With DFT (LDA), we obtain for In2Ga3N5 (Imm2) a hole effective mass m_h* harmonically averaged over directions of 0.914 m₀. With DFT-r2SCAN, we obtain for Cu2SiTe3 (Cmc21) a hole effective mass m_h* harmonically averaged over directions of 0.250 m₀, a modulus of rigidity (Hill average) of 28.42 GPa, a polycrystalline Young's modulus (Hill) of 73.26 GPa, a Poisson's ratio (Voigt–Reuss–Hill average) of 0.289 and a longitudinal wave speed c_L in a polycrystal of 4.089 km s⁻¹. With DFT-r2SCAN, we obtain for Si3Ge2Sn (I-4m2) a hole effective mass m_h* harmonically averaged over directions of 0.141 m₀. With DFT-r2SCAN, we obtain for RuLiF6 (P312) (remark: doubtful) a hole effective mass m_h* harmonically averaged over directions of 4.710 m₀. Calculations on MgBaO2 (P4/nmm) with DFT (LDA) (remark: doubtful) yield a hole effective mass m_h* harmonically averaged over directions of 1.507 m₀. Calculations on Th4N4I3Br (I4mm) with r2SCAN+SOC yield a hole effective mass m_h* harmonically averaged over directions of 0.623 m₀. With DFT-r2SCAN, we obtain for InAl4P5 (I-4) a hole effective mass m_h* harmonically averaged over directions of 0.342 m₀. Calculations on Al7P4As3 (R3) with DFT-r2SCAN yield a hole effective mass m_h* harmonically averaged over directions of 0.327 m₀ and a maximum phonon frequency at Γ (simulation cell) of 429.9 1/cm.